Calculations on amorphous Si56Ba23Ge21 oxide with r2SCAN with HSE06's shift (remark: a learned potential made the glass) yield a calculated Tauc gap of 5.64 eV and a refractive index at 633 nm of 1.624.
With r2SCAN, we obtain for amorphous Ta72Ti28 oxide (remark: a learned potential made the glass) a static dielectric constant of 20.4.
Calculations on amorphous Si89La11 oxynitride with 21% N with r2SCAN (remark: a learned potential made the glass) yield a static dielectric constant of 6.73.
Calculations on amorphous Mg$_{0.5}$Zr$_{0.5}$O$_{1.5}$ with r2SCAN with HSE06's shift (remark: a learned potential made the glass) yield a calculated Tauc gap of 5.29 eV and a refractive index at 633 nm of 1.991.
With r2SCAN with HSE06's shift, we obtain for amorphous Sb$_{0.51}$Se$_{0.13}$S$_{0.36}$ (remark: a learned potential made the glass; this method failed a lab check: Tauc gap, between like materials) a calculated Tauc gap of 1.03 eV.
Calculations on Fe$_{0.6}$Co$_{0.26}$P$_{0.14}$ glass with r2SCAN (remark: a learned potential made the glass) yield a density of 7.572 g/cm³, a mean coordination of 12.4, a mean bond length of 2.556 Å and a formation energy of -0.0664 eV/atom.
With r2SCAN, we obtain for amorphous Si$_{0.61}$B$_{0.32}$Zn$_{0.07}$O$_{1.77}$ (remark: a learned potential made the glass) a static dielectric constant of 4.02.
Calculations on amorphous Ge16Te68Se16 with r2SCAN (remark: a learned potential made the glass) yield a static dielectric constant of 25.1.
With r2SCAN, we obtain for amorphous La61Hf39 oxynitride with 28% N (remark: a learned potential made the glass) a static dielectric constant of 24.9.
Calculations on amorphous Ge$_{0.06}$Sb$_{0.17}$Se$_{0.647}$S$_{0.123}$ with a learned potential yield a density of 4.385 g/cm³ and a number density of 32.97 atoms/nm³.
Calculations on amorphous Hf75Sr25 oxide with r2SCAN+rVV10 (remark: a learned potential made the glass) yield a density of 8.152 g/cm³, a Young's modulus of 119 GPa, a mean coordination of the cations of 6.44, a mean bond length of 2.241 Å and a formation energy of -3.66 eV/atom.
With r2SCAN, we obtain for amorphous Si$_{0.72}$Mg$_{0.28}$O$_{1.72}$ (remark: a learned potential made the glass) a static dielectric constant of 5.25.
With a learned potential, we obtain for amorphous silicon oxynitride (N/(N+O) = 0.17) a density of 2.400 g/cm³, a number density of 72.16 atoms/nm³ and a mean coordination of the cations of 3.996.
Calculations on amorphous Si$_{0.53}$Mg$_{0.47}$O$_{1.53}$ with a learned potential yield a density of 2.586 g/cm³, a number density of 77.57 atoms/nm³ and a mean coordination of the cations of 4.363.
With r2SCAN with HSE06's shift, we obtain for amorphous Si53Al35Y12 oxynitride with 25% N (remark: a learned potential made the glass) a calculated Tauc gap of 5.27 eV and a refractive index at 633 nm of 1.752.
Calculations on amorphous Sb27As17Te50Se6 with r2SCAN+rVV10 (remark: a learned potential made the glass) yield a density of 5.664 g/cm³, a Young's modulus of 20.2 GPa, a mean coordination of 2.65, a mean bond length of 2.788 Å and a formation energy of 0.0214 eV/atom.
With r2SCAN+rVV10, we obtain for amorphous Al$_{0.7}$Li$_{0.18}$Si$_{0.12}$O$_{1.38}$ (remark: a learned potential made the glass) a density of 2.846 g/cm³, a Young's modulus of 118 GPa, a mean coordination of the cations of 4.27, a mean bond length of 1.809 Å and a formation energy of -3.09 eV/atom.
Calculations on amorphous hafnium silicon oxynitride (Si/(Hf+Si) = 0.44, N/(N+O) = 0.35) with r2SCAN with HSE06's shift (remark: a learned potential made the glass) yield a calculated Tauc gap of 3.88 eV and a refractive index at 633 nm of 2.042.
Calculations on amorphous silicon oxynitride (N/(N+O) = 0.83) with r2SCAN (remark: a learned potential made the glass) yield a static dielectric constant of 7.66.
Calculations on amorphous As$_{0.19}$Te$_{0.17}$Se$_{0.59}$S$_{0.05}$ with r2SCAN+rVV10 (remark: a learned potential made the glass) yield a density of 4.555 g/cm³, a Young's modulus of 15.5 GPa, a mean coordination of 2.24, a mean bond length of 2.463 Å and a formation energy of 0.0333 eV/atom.
With r2SCAN with HSE06's shift, we obtain for amorphous Ga$_{0.69}$Zr$_{0.19}$In$_{0.12}$O$_{1.595}$ (remark: a learned potential made the glass) a refractive index at 633 nm of 1.979.
Calculations on amorphous Ge$_{0.27}$Si$_{0.05}$Te$_{0.21}$Se$_{0.47}$ with r2SCAN+rVV10 (remark: a learned potential made the glass) yield a density of 4.384 g/cm³, a Young's modulus of 16.7 GPa, a mean coordination of 2.64, a mean bond length of 2.446 Å and a formation energy of -0.158 eV/atom.
Calculations on amorphous Hf$_{0.37}$Al$_{0.33}$Sc$_{0.3}$O$_{1.685}$ with r2SCAN+rVV10 (remark: a learned potential made the glass) yield a density of 6.022 g/cm³, a Young's modulus of 137 GPa, a mean coordination of the cations of 5.66, a mean bond length of 2.027 Å and a formation energy of -3.58 eV/atom.
Calculations on amorphous Ta74Si15Zr11 oxide with r2SCAN+rVV10 (remark: a learned potential made the glass) yield a density of 6.517 g/cm³, a Young's modulus of 89.1 GPa, a mean coordination of the cations of 5.42, a mean bond length of 1.932 Å and a formation energy of -3.06 eV/atom.
Calculations on amorphous In$_{0.66}$Sn$_{0.24}$Ge$_{0.1}$O$_{1.67}$ with r2SCAN+rVV10 (remark: a learned potential made the glass) yield a density of 6.637 g/cm³, a Young's modulus of 111 GPa, a mean coordination of the cations of 5.64, a mean bond length of 2.109 Å and a formation energy of -1.79 eV/atom.
With r2SCAN, we obtain for amorphous Si$_{0.8}$Ba$_{0.2}$O$_{1.8}$ (remark: a learned potential made the glass) a static dielectric constant of 6.14.
With r2SCAN+rVV10, we obtain for amorphous Si–C (17 at.% Si and 83 at.% C, density 2.078 g/cm³) (remark: a learned potential made the glass) a Young's modulus of 178 GPa, a mean coordination of 3.23, a mean bond length of 1.625 Å, a formation energy of 0.576 eV/atom and a pressure of -2.5 GPa.
Calculations on amorphous Ge$_{0.1}$Sb$_{0.09}$Te$_{0.76}$S$_{0.05}$ with r2SCAN with HSE06's shift (remark: a learned potential made the glass; this method failed a lab check: Tauc gap, between like materials) yield a calculated Tauc gap of 0.531 eV.
Calculations on amorphous Ta2O5-TeO2 (molar ratio 56.2:43.8) with r2SCAN (remark: a learned potential made the glass) yield a static dielectric constant of 20.4.
Calculations on amorphous silicon boron zirconium oxynitride (B/(Si+B+Zr) = 0.25, Zr/(Si+B+Zr) = 0.14, N/(N+O) = 0.27) with r2SCAN+rVV10 (remark: a learned potential made the glass) yield a density of 2.799 g/cm³, a Young's modulus of 93.5 GPa, a mean coordination of the cations of 3.92, a mean bond length of 1.693 Å and a formation energy of -2.38 eV/atom.
Calculations on amorphous Ge$_{0.45}$Se$_{0.29}$S$_{0.26}$ with r2SCAN with HSE06's shift (remark: a learned potential made the glass; this method failed a lab check: Tauc gap, between like materials) yield a calculated Tauc gap of 1.18 eV.
Calculations on amorphous Si$_{0.69}$P$_{0.16}$B$_{0.15}$O$_{2.005}$ with r2SCAN with HSE06's shift (remark: a learned potential made the glass) yield a calculated Tauc gap of 7.94 eV and a refractive index at 633 nm of 1.466.